Computed values

Formula; Space group; System; Method; Remark; Result; measured
AgCd7; P-6m2, No. 187; -; PBEsol; -; magnetization M 0.00 μB/atom; -
SrPd2Ge2; I4/mmm, No. 139; -; r2SCAN with the coupling to phonons; -; electronic specific heat coefficient γ calculated with r2SCAN 11.08 mJ/(mol K²); -
AlB2-type tantalum diboride; -; -; r2SCAN; -; "mass density 12.30 g/cm^3; E_hull (compound itself excluded from the hull) 66 meV per atom; atomisation energy per atom 7.42 eV/atom; total density of states (TDOS) at E_F 0.32 per eV per atom"; density = 12.54 g/cm³ (hexagonal, theoretical density from lattice), cohesive energy = 7.37 eV per atom (hexagonal, atomization energy from thermochemical data at 298 K)
chalcopyrite cadmium tin phosphide; -; temperature: 900, bands: hse06, doping: 19; Boltzmann transport with scattering in proportion to the density of states (r2SCAN's bands fitted to HSE06's, with spin-orbit coupling); -; "thermoelectric power for 10¹⁹ electrons/cm³ at 900 K in the DOS scattering model -97 μV/K; thermopower at 900 K for 10¹⁹ cm⁻³ hole doping with a scattering rate proportional to the density of states 356 μV/K"; -
La6IrO12; R-3, No. 148; -; Boltzmann equation in r2SCAN; -; "fraction of the phonon thermal conductivity carried by interband tunneling at 300 K (r2SCAN BTE) 9.35 %; average phonon linewidth-to-frequency ratio at 300 K from the Boltzmann transport equation with r2SCAN 2.47 %"; -
InGeSe; R-3m; -; HSE06 with spin-orbit coupling where it matters, over all directions; -; m_e* 0.10 m₀; -
CdS; P6222; -; HSE06+D3; -; calculated band-gap energy 1.62 eV; CdS (P63mc): band gap = 2.4 eV (295 K)
ordered AgIn0.5Ga0.5S2 (110) surface; I-4, No. 82; -; r2SCAN; -; surface formation energy 0.76 J/m²; -
Zr4RuPd; P4/mmm, No. 123; -; r2SCAN; -; "mass density 8.11 g/cm^3; E_hull (compound itself excluded from the hull) 22 meV per atom; atomisation energy per atom 5.99 eV/atom; total density of states (TDOS) at E_F 0.83 per eV per atom"; -
Na3MoO4; Pmn2_1, No. 31; -; r2SCAN+U; -; K_0 42 GPa; -
CsCOF3; P21/c; -; HSE06+D3; -; magnetization M 0.00 μB/atom; -
LaAg2Sb2; Cmcm, No. 63; -; r2SCAN+rVV10; -; formation energy from the elements -0.65 eV/atom; -
GdCuS2 (102) surface; P2_1/c, No. 14; -; r2SCAN; -; E_vac − E_VBM 4.78 eV; -
Sc4SbS2; Cmcm, No. 63; -; r2SCAN+rVV10; -; "spectral bandwidth of optical hyperbolicity 0.00 eV; CIELAB chroma C*_ab 12; lightness index L* 72; a* -1; b* value 12; lowest of the three principal plasma energies 1.82 eV"; -
ordered Zr4.5Ti0.5In; Pmmm, No. 47; -; PBEsol; -; "logarithmically averaged phonon energy ħω_log 12.9 meV; clean-limit London penetration depth 81 nm; coherence length ξ of the defect-free superconductor 37 nm; superconducting gap variation over the Fermi surface 19 %; λ × mean-squared phonon energy 182 meV²"; -
dihafnium selenide (Hf2Se); Pnnm, No. 58; wavelength: 633, thickness: 10; r2SCAN+rVV10, for the best-conducting or the mean polarisation; above a zero of ε1 at 1.25 eV that is too damped to count; lowest plasmon energy (best-conducting or mean polarization) 20.15 eV; -
Ga4GeSb2Te; I-42m; -; HSE06+D3; -; formation energy from the elements -0.19 eV/atom; -
Ti3ON; Imm2, No. 44; -; r2SCAN; -; magnetization M 0.00 μB/atom; -
Ga3AlSb4; P-43m; gap: own, wavelength: 589, thickness: 500; r2SCAN+rVV10 with independent particles and r2SCAN+rVV10's gap, at long wavelengths; -; "zero-frequency IPA refractive index n(0) 3.73; IPA birefringence Δn(0) in the static limit 0.000"; -
Mn2Pt5Zn; P4/mmm, No. 123; -; r2SCAN; -; "rigidity modulus 79 GPa; modulus of elasticity in tension 211 GPa"; -
Y4As3; R-3m, No. 166; -; anisotropic Eliashberg theory in r2SCAN; -; T_c (anisotropic Eliashberg, r2SCAN, any SOC correction included) 0.0 K; -
As4Se3; Pnma; -; HSE06+D3; -; "HSE06 maximum zone-center phonon frequency without the non-analytical term correction 295 1/cm; HSE06 intensity of the strongest IR band as a share of the total IR intensity 19 %; IR intensity of the strongest mode (HSE06) 65 km/mol per formula unit; HSE06 total integrated infrared absorption intensity per unit volume 1.90 km/mol per Å³; HSE06 frequency of the most intense IR mode 253 1/cm"; -
Ti6Ga4N; C222_1, No. 20; -; r2SCAN; -; formation energy from the elements -0.71 eV/atom; -
Mg3MoN4; Pmn2_1, No. 31; temperature: 300, grain: 20, mass of: Mg, mass: 65.4; Boltzmann equation in r2SCAN, with Mg's mass set to 65.4; -; "relative coherence contribution to the lattice thermal conductivity at 300 K (BTE, r2SCAN, one element's mass changed) 1.00 %; four-phonon contribution to the total scattering rate of heat-carrying phonons at 300 K with one element's mass modified (BTE, r2SCAN) 3.0 %; phonon MFP at 50% κ_L accumulation at 300 K from the r2SCAN BTE with the atomic mass of one element modified 166.8 nm; κ_ph,a (300 K, r2SCAN BTE, modified mass for one atomic species) 32.75 W/(m K); κ_l,b (300 K, BTE, r2SCAN, mass substitution on one element) 28.51 W/(m K); lattice thermal conductivity along the c axis at 300 K (BTE, r2SCAN, one element's mass modified) 33.74 W/(m K)"; -
ordered AlSb0.5As0.5; I-42d, No. 122; -; HSE06+D3; -; magnetization M 0.00 μB/atom; -
Cu2ZnIn2S5; C222_1, No. 20; -; DD-r2SCANH with spin-orbit coupling; -; DD-r²SCANH E_g(min. direct) − E_g(fundamental) 0.00 eV; -
Ge2Te3; P-31m; temperature: 300; Boltzmann equation in PET-MAD, on a structure that the potential relaxed and DFT didn't; without scattering by electrons; "MLIP-BTE κ_l ∥ b at 300 K 2.86 W/(m K); κ_L along c at 300 K (MLIP-BTE) 0.80 W/(m K)"; -
Rb2CuTaS4; Fddd; start: r²SCAN; GW (G0W0 from r2SCAN); -; calculated band-gap energy 3.77 eV; -
monocalcium aluminate (CaAl2O4); Cmcm, No. 63; -; DD-r2SCANH; -; DD-r²SCANH E_g(min. direct) − E_g(fundamental) 0.00 eV; -
strontium orthogermanate (Sr2GeO4); P-3m1, No. 164; -; HSE06; -; lattice contribution to the thermal conductivity at 300 K, maximum over all directions (Boltzmann transport, HSE06) 3.02 W/(m K); -
VCoB3; Cmcm, No. 63; -; r2SCAN; -; K_0 306 GPa; -
MgPt3O6; Cmmm, No. 65; -; r2SCAN; -; "mass density 10.46 g/cm^3; atomisation energy per atom 4.71 eV/atom"; -